Computed values

When the band of the O-H stretch of weakly hydrogen-bonded OH bonded to Si (one mode per cell) at the reacting site before the step O-HfBr3* + H2S → O-HfBr2(SH)* + HBr (earlier: HfBr4 binds at O-H and loses Br as HBr) on (101)-oriented alpha-cristobalite SiO2 with 4.9 Q3 Si-OH surface sites per nm² (slab model with a cell area of 1.6 nm²) is calculated with HSE06-D3(BJ) (remark: not checked against measurements), the infrared band strength per cell for out-of-plane polarisation is 130 km/mol.